{"compound": "aluminum selenide Al2Se5", "space_group": "C2/m", "method": "rVV10", "calculated Eg (direct) [eV]": 1.397}
{"compound": "LaBaNO", "space_group": "R3m", "system": "under biaxial strain of +1.5% in the (10-10) plane, other dimensions fixed", "method": "PBEsol+D4", "calculated Eg (direct) [eV]": 0.951}